Simulation summary

trigonal SrWF6 in P312 by PBEsol+U => elastic constant C44 25.56 GPa, Poisson's ratio (Hill average) 0.332, longitudinal speed of sound in a polycrystal 2.949 km/s, transverse speed of sound in a polycrystal 1.478 km/s, elastic Debye temperature 191.5 K
SnGeSi3 in R3m by PET-OMat-S (machine-learned potential) => elastic constant C44 38.53 GPa, Poisson's ratio (Hill average) 0.232, Vickers hardness (empirical estimate) 6.405 GPa, longitudinal speed of sound in a polycrystal 5.637 km/s, transverse speed of sound in a polycrystal 3.328 km/s, elastic Debye temperature 381.1 K
SrMgCu2 in R3m by SevenNet-l3i5 (machine-learned potential) => elastic constant C44 9.98 GPa, Poisson's ratio (Hill average) 0.318, longitudinal speed of sound in a polycrystal 3.567 km/s, transverse speed of sound in a polycrystal 1.843 km/s, elastic Debye temperature 215.3 K
tetragonal Rb2Ba2BiSb in P-4m2 by PET-MAD-S 1.6 (machine-learned potential) => elastic constant C44 8.00 GPa, Poisson's ratio (Hill average) 0.264, longitudinal speed of sound in a polycrystal 2.670 km/s, transverse speed of sound in a polycrystal 1.512 km/s, elastic Debye temperature 135.6 K
cubic AuAgSn in F-43m by GGA-PBEsol => elastic constant C44 10.06 GPa, Poisson's ratio (Hill average) 0.462, longitudinal speed of sound in a polycrystal 3.047 km/s, transverse speed of sound in a polycrystal 0.809 km/s, elastic Debye temperature 98.50 K
rhombohedral Mg2Pd3In in R-3m by MACE-MPA-0 (machine-learned potential) => elastic constant C44 27.41 GPa, Poisson's ratio (Hill average) 0.335, longitudinal speed of sound in a polycrystal 4.231 km/s, transverse speed of sound in a polycrystal 2.108 km/s, elastic Debye temperature 265.3 K
Sc3Ru2Cd in P4/mmm by SG4 => elastic constant C44 51.55 GPa, Poisson's ratio (Hill average) 0.305, longitudinal speed of sound in a polycrystal 5.017 km/s, transverse speed of sound in a polycrystal 2.658 km/s, elastic Debye temperature 338.9 K
trigonal MgMn2P2 in P-3m1 by HSEsol (remark: doubtful) => elastic constant C44 30.39 GPa, Poisson's ratio (Hill average) 0.317, longitudinal speed of sound in a polycrystal 5.594 km/s, transverse speed of sound in a polycrystal 2.893 km/s, elastic Debye temperature 363.7 K
tetragonal TaRuCu in I4mm by PET-MAD-S 1.6 (machine-learned potential) => elastic constant C44 89.69 GPa, Poisson's ratio (Hill average) 0.344
ilmenite-type ZnGeO3 in R-3 by PET-OMAD-S (machine-learned potential) => elastic constant C44 24.18 GPa, highest zone-centre vibration of the computed cell 673.8 cm⁻¹, Poisson's ratio (Hill average) 0.365, longitudinal speed of sound in a polycrystal 6.355 km/s, transverse speed of sound in a polycrystal 2.927 km/s, elastic Debye temperature 457.0 K
Pb3MgSe4 in P4/mmm by GFN1-xTB (tight binding) => elastic constant C44 15.58 GPa, Poisson's ratio (Hill average) 0.307, longitudinal speed of sound in a polycrystal 4.040 km/s, transverse speed of sound in a polycrystal 2.130 km/s, elastic Debye temperature 242.4 K
rhombohedral TaNbCo3Ni in R3m by SevenNet-l3i5 (machine-learned potential) => elastic constant C44 67.75 GPa, Poisson's ratio (Hill average) 0.352, longitudinal speed of sound in a polycrystal 5.554 km/s, transverse speed of sound in a polycrystal 2.656 km/s, elastic Debye temperature 380.5 K
trigonal Ta2Ti4C3 in P3m1 by SevenNet-0 (machine-learned potential) => elastic constant C44 43.48 GPa, Poisson's ratio (Hill average) 0.312, longitudinal speed of sound in a polycrystal 5.646 km/s, transverse speed of sound in a polycrystal 2.952 km/s, elastic Debye temperature 413.8 K
rhombohedral ZrNiSi4 in R-3m by PET-OMAD-S (machine-learned potential) => elastic constant C44 88.02 GPa, Poisson's ratio (Hill average) 0.277, longitudinal speed of sound in a polycrystal 6.912 km/s, transverse speed of sound in a polycrystal 3.840 km/s, elastic Debye temperature 511.4 K
rhombohedral CoNi2Cu in R-3m by PET-OMat-S (machine-learned potential) => elastic constant C44 67.20 GPa, Poisson's ratio (Hill average) 0.304, longitudinal speed of sound in a polycrystal 5.663 km/s, transverse speed of sound in a polycrystal 3.004 km/s, elastic Debye temperature 449.2 K
La2ZrInO in P4/mmm by MACE-MPA-0 (machine-learned potential) => elastic constant C44 42.72 GPa, Poisson's ratio (Hill average) 0.321, longitudinal speed of sound in a polycrystal 4.084 km/s, transverse speed of sound in a polycrystal 2.097 km/s, elastic Debye temperature 243.4 K